Crystal & Space group & Case & Theory & Remark & Axial hyperfine parameter b of ⁹¹Zr (defined by A∥ = a + 2b) [MHz] \\
\hline
monoclinic ZrO2 & P21/c & Y on Zr's site next to interstitial H, charge -1, spin 1/2, about C1 symmetry, nucleus: Zr with 7 O at 2.03 to 2.29 Å, 3.32 Å from the atom with the most spin & DD-PBE0 on HSE06 geometries & hardly checked against measurements for such a metal; this charge is never the stable one; the orbital term is left out, and may be large; the isotropic part lacks core polarization & -1.46 \\
HfZrO$_{4}$ & Pc, no. 7 & hydrogen–scandium complex (H$_\text{i}$–Sc$_\text{Hf}$), polar orthorhombic phase, Hf and Zr in alternate (001) planes, charge -1, spin 1/2, about C1 symmetry, nucleus: Zr with 7 O at 2.05 to 2.25 Å, 3.54 Å from the atom with the most spin & PBEsol on HSE06 geometries & hardly checked against measurements for such a metal; this charge is never the stable one; the orbital term is left out, and may be large; the isotropic part lacks core polarization & 1.27 \\